Simulation summary

AsBi3Na4Rb8 in Imm2; MACE-MPA-0 (machine-learned potential); formation energy per atom: -0.4 eV per atom
delafossite CuO2Sc in R-3m, arsenic incorporated on the copper sublattice (As(Cu)), site fraction 1/7; BEEF-vdW; total spin magnetic moment of the cell: 1.999 μB
BaIrO6Sb in P312, neutral oxygen vacancy (V(O)), periodic cell with 27 atoms; r2SCAN meta-GGA; total spin magnetic moment of the cell: 4 μB; largest atomic spin magnetic moment: 0.887 μB
Cd3HgS4 in P-4m2, iodine incorporated on the sulfur sublattice (I(S)) (next to 4 Cd), site fraction 1/16; HSE06 hybrid DFT (remark: doubtful: it includes the strain energy of another functional's geometry); ΔE_sub: 1.3 eV
(010) Ga2PSb surface in Cm, 10.2 Å thin film; DFT (PBEsol); surface energy σ: 0.6 J/m2
BiCaO6Sb in P312; SCAN; CBM effective mass: 0.43 mₑ
In2Ga2BAs5 in I-4m2, (100) surface, 4.0 Å film; PET-MAD-S 1.6+D3(BJ) (machine-learned potential); surface energy σ: 0.6 J/m2
FeMnS2 in P-4m2; PBEsol+DMFT; theoretical band gap: 0.0 eV